Computed values

Zr12C6As2PSe3 [P-62m, No. 189]
functional: LDA
remark: doubtful: it includes the strain energy of another functional's geometry
ΔH_mix relative to Zr4C2PSe (P-6m2) and Zr4C2AsSe (P-6m2): 3.349 meV/atom